DFT results

[MACE-MPA-0 (machine-learned potential)] VAu3 (P63/mmc), (10-10) surface plane, 9.9 Å thick film (remark: not the ground state): surface energy σ = 0.78 J m⁻²
[DFT (r2SCAN)] Hf3ZnO (Cmcm), (110) surface plane, 9.6 Å thick film: surface energy σ = 2.08 J m⁻²
[HLE17] Ta3W2Mo (Cmmm): calculated band gap = 0.00 eV
[rev-vdW-DF2] Sn2S3Se (Cm), As substituting for S (site 3 of 3), 8.33% As: calculated energy of the lowest unoccupied state relative to the highest occupied state = 0.000 eV